Computed values

Calculations on YBaCuFeO5 [P4mm] with DFT (PBEsol) yield a mean atomic volume of 12.5 Å³ per atom.

Calculations on AlBN2 [Pmm2] with DFT-LDA (remark: doubtful) yield a directional harmonic mean hole mass ⟨1/m<sub>h</sub>*⟩⁻¹ of 1.927 m0.

Calculations on rhombohedral Pb<sub>4</sub>GeSeTe<sub>4</sub> [R3m] (+1.6% (0001) biaxial strain) with DFT (PBEsol) yield a lattice parameter along the a axis of 4.490 Å, a c-axis lattice parameter of 53.76 Å, a D<sub>calc</sub> of 7.913 g cm⁻³, a mean nearest-neighbor separation of 3.095 Å, a shortest center-to-vertex distance in the Se coordination polyhedron of 2.972 Å and a distance from selenium to the furthest atom in its first coordination sphere of 3.026 Å.

With PBE+D3(BJ), we obtain for trigonal Ti<sub>2</sub>ZrS<sub>6</sub> [P-3m1] a Voigt–Reuss–Hill shear modulus of 31.67 GPa, a Hill-averaged Young's modulus of 75.89 GPa, a second-order elastic constant C<sub>11</sub> of 138.7 GPa, a second-order elastic constant C<sub>12</sub> of 25.60 GPa, a second-order elastic constant C<sub>13</sub> of 9.89 GPa and a second-order elastic constant C<sub>33</sub> of 53.31 GPa.